| Compound | Symmetry | System | Theory | Energy difference ΔE with respect to the unstrained lattice [meV per atom] | Uniaxial normal stress (compression negative) [GPa] |
|---|---|---|---|---|---|
| trigonal HfTi$_{3}$AlN$_{3}$ | P$\bar{3}$m1, trigonal | +2.4% [0001] uniaxial strain | LDA | 6.321 | 7.377 |